| Crystal | Symmetry | Theory | Convex hull distance ΔE_hull [meV per atom] | E_coh per atom [eV per atom] | Crystal density [g cm⁻³] |
|---|---|---|---|---|---|
| Na2ZrGeO5 | P21/c | r2SCAN | 5 | 5.42 | 4.05 |